First-principles data

Task: estimate the transition-state theory on rev-vdW-DF2//r2SCAN+rVV10 result for the reaction N-H* + HfCl4 → N-HfCl3* + HCl at a full inhibitor layer of methanesulfonic acid (bound by MeSO3H + NH2* → CH3SO3* + NH3; 3.4 per nm²), less one molecule per cell, on a-Si<sub>3</sub>N<sub>4</sub> surface bearing 4.3 NH<sub>2</sub> groups and 4.3 NH groups per nm² (1.16 nm² supercell, gas pressure 10 Pa) (remark: not checked against measurements; an unconfirmed saddle; its edge-sharing tetrahedra may be unusually reactive; one patch of a glass that a learned potential made; the slab has a lower form; with estimated vibrations).
Answer: log10 of the net rate per site in s⁻¹, ignoring competing reactions (150 °C) -3.2, log10 of the net rate per site in s⁻¹, ignoring competing reactions (250 °C) -2.8 and log10 of the net rate per site in s⁻¹, ignoring competing reactions (350 °C) -2.5

Task: estimate the transition-state theory on rev-vdW-DF2//r2SCAN+rVV10 result for the reaction [C6H6N]* + RuCpEt(CO)2 → [C6H6N]Ru(C5H5)Et(CO)* + CO (RuCpEt(CO)2 = dicarbonyl(cyclopentadienyl)(ethyl)ruthenium) at a full inhibitor layer of aniline (bound by aniline → C6H6N* + ½ H2; 1.9 per nm²) on bare (0001) face of ruthenium (1.57 nm² supercell, gas pressure 10 Pa) (remark: not checked against measurements; with estimated vibrations).
Answer: log10 of the net rate per site in s⁻¹, ignoring competing reactions (150 °C) -14.7, log10 of the net rate per site in s⁻¹, ignoring competing reactions (250 °C) -10.6 and log10 of the net rate per site in s⁻¹, ignoring competing reactions (350 °C) -9.3

Q: What does transition-state theory on rev-vdW-DF2//r2SCAN+rVV10 give for the reaction [C4H9S]* + W(CO)6 → [C4H9S]W(CO)5* + CO at a full inhibitor layer of butanethiol (bound by BuSH → C4H9S* + ½ H2; 5.6 per nm²), less one molecule per cell, on clean TiN(100) surface (1.78 nm² supercell, gas pressure 10 Pa) (remark: not checked against measurements; a higher saddle may lie on the way; a structure isn't fully relaxed; an unconfirmed saddle; other bonds change too; the reference layer relaxed to a lower form; the separated products may be too high; with estimated vibrations)?
A: The log10 of the net rate per site in s⁻¹, ignoring competing reactions (150 °C) is -36.2, the log10 of the net rate per site in s⁻¹, ignoring competing reactions (250 °C) is -29.6 and the log10 of the net rate per site in s⁻¹, ignoring competing reactions (350 °C) is -25.2.

Task: estimate the transition-state theory on ωB97M-V//r2SCAN+rVV10 result for the reaction O-[C3H9Si]* + InCp → O-In* + [C3H9Si]C5H5 (InCp = (cyclopentadienyl)indium) at a full inhibitor layer of (dimethylamino)trimethylsilane (bound by SiMe3(NMe2) + H* → SiC3H9* + C2H7N; 2.8 per nm²) on amorphous SiO<sub>2</sub> with 4.1 OH per 100 Å² of surface (1.45 nm² supercell, gas pressure 10 Pa) (remark: not checked against measurements; one patch of a glass that a learned potential made; the slab has a lower form; with estimated vibrations).
Answer: log10 of the net rate per site in s⁻¹, ignoring competing reactions (150 °C) -23.2, log10 of the net rate per site in s⁻¹, ignoring competing reactions (250 °C) -18.6 and log10 of the net rate per site in s⁻¹, ignoring competing reactions (350 °C) -15.4

Task: estimate the transition-state theory on optB88-vdW//r2SCAN+rVV10 result for the reaction HfCp2Cl2 → Hf(C5H5)2Cl* + Cl* (HfCp2Cl2 = dichlorobis(cyclopentadienyl)hafnium) at a full inhibitor layer of bis(dimethylamino)dimethylsilane (bound by SiMe2(NMe2)2 → SiC4H12N* + C2H6N*; 1.3 per nm²) on bare (110) face of tungsten (1.48 nm² supercell, gas pressure 10 Pa) (remark: not checked against measurements; a product has no bond to the surface, and might desorb; its electronic state is in doubt; the inhibitors move aside, over an unknown barrier; the product can fall back, so it assumes a further step that takes 1 s; with estimated vibrations).
Answer: log10 of the net rate per site in s⁻¹, ignoring competing reactions (150 °C) -19.6, log10 of the net rate per site in s⁻¹, ignoring competing reactions (250 °C) -18.7 and log10 of the net rate per site in s⁻¹, ignoring competing reactions (350 °C) -18.1

Q: What does transition-state theory on HSE06-D3(BJ)//r2SCAN+rVV10 give for the reaction [C6H6N]* + HfCp(NMe2)3 → NMe2* + [C6H6N]Hf(C5H5)(NMe2)2 (HfCp(NMe2)3 = (cyclopentadienyl)tris(dimethylamido)hafnium) at a full inhibitor layer of aniline (bound by aniline + OH* → C6H6N* + H2O; 4.2 per nm²) on amorphous HfO<sub>2</sub> with 6.7 OH per 100 Å² of surface (1.19 nm² supercell, gas pressure 10 Pa) (remark: not checked against measurements; from a constrained structure, not a true saddle; one patch of a glass that a learned potential made; the final products' energy is unknown; with estimated vibrations)?
A: The log10 of the net rate per site in s⁻¹, ignoring competing reactions (150 °C) is -42.6, the log10 of the net rate per site in s⁻¹, ignoring competing reactions (250 °C) is -35.8 and the log10 of the net rate per site in s⁻¹, ignoring competing reactions (350 °C) is -31.2.

Task: estimate the transition-state theory on optB88-vdW//r2SCAN+rVV10 result for the reaction Mo(PhEt)2 → C16H19Mo* + H* (by C-H scission; Mo(PhEt)2 = bis(ethylbenzene)molybdenum) at a full inhibitor layer of 3-hexyne (bound by hexyne → C6H9* + ½ H2; 3.3 per nm²), less one molecule per cell, on bare (110) face of molybdenum (1.54 nm² supercell, gas pressure 10 Pa) (remark: not checked against measurements; a structure isn't fully relaxed; assumes that the H is carried off; with estimated vibrations).
Answer: log10 of the net rate per site in s⁻¹, ignoring competing reactions (150 °C) 2.2, log10 of the net rate per site in s⁻¹, ignoring competing reactions (250 °C) 1.3 and log10 of the net rate per site in s⁻¹, ignoring competing reactions (350 °C) 0.8

Q: What does transition-state theory on r2SCAN+rVV10 give for the reaction [CHO2]* + MoO2Cl2 → Cl* + [CHO2]MoO2Cl* at a full inhibitor layer of HCOOH (bound by HCOOH + OH* → CHO2* + H2O; 4.5 per nm²) on amorphous Al<sub>2</sub>O<sub>3</sub> with 7.2 OH per 100 Å² of surface (1.11 nm² supercell, gas pressure 10 Pa) (remark: not checked against measurements; an unconfirmed saddle; one patch of a glass that a learned potential made; other bonds change too; the product can fall back, so it assumes a further step that takes 1 s; the slab has a lower form; with estimated vibrations)?
A: The log10 of the net rate per site in s⁻¹, ignoring competing reactions (250 °C) is -8.4, the log10 of the net rate per site in s⁻¹, ignoring competing reactions (400 °C) is -9.7 and the log10 of the net rate per site in s⁻¹, ignoring competing reactions (550 °C) is -10.5.